Calculated properties

Calculations on GaNbTi₂ (space group I4/mmm, #139) with r2SCAN yield a density of 6.49 g/cm³, a cohesive energy of 4.93 eV/atom and a states at Fermi level of 0.842 per eV per atom.

Calculations on NbIr2B2 (space group Cc) with PBE yield a density of 14.17 g/cm³, an energy above competing phases of 27 meV/atom, a cohesive energy of 7.33 eV/atom and a states at Fermi level of 0.41 per eV per atom.